DFT (r2SCAN) gives a dilute solid solution of palladium in monoclinic ScZr<sub>5</sub>N<sub>6</sub> in C2/m a heat of solution of Pd of 1.48 eV, a heat of solution of Pd at saturation of 1.65 eV and a change of volume by one atom of Pd of 2.7 Å³.
DFT (r2SCAN) gives a dilute solid solution of palladium in trigonal niobium hemicarbide in P-3m1 a heat of solution of Pd of 1.70 eV, a heat of solution of Pd at saturation of 2.23 eV and a change of volume by one atom of Pd of -2.7 Å³.
DFT (r2SCAN) gives a dilute Pd solute in C54 TiSi2 in Fddd a heat of solution of Pd of -0.02 eV, a heat of solution of Pd at saturation of 1.00 eV, a change of volume by one atom of Pd of -0.6 Å³ and a binding energy of Pd with a vacancy of 0.82 eV.
DFT (r2SCAN) gives a dilute solid solution of palladium in monoclinic HfZr<sub>5</sub>N<sub>5</sub> in C2/m a heat of solution of Pd of 2.32 eV, a heat of solution of Pd at saturation of 3.67 eV and a change of volume by one atom of Pd of 1.5 Å³.